Simulation summary

With rev-vdW-DF2, we obtain for the band of the symmetric Si-O stretch of O bonded to two Si (mixed with the motion of the slab's own bonds; rock of CH2 bonded to C and Si; one mode per cell) at the reacting site before the step O-H* + O-Si(nPr)Cl2* → (O)2Si(nPr)Cl* + HCl (earlier: Si(nPr)Cl3 binds at O-H and loses Cl as HCl) on amorphous SiO2 with a surface OH density of 4.1 nm⁻² (1.5 nm² per periodic cell) (remark: one small patch, and a learned potential made the glass) a mean length of the stretching bonds of 1.644 Å.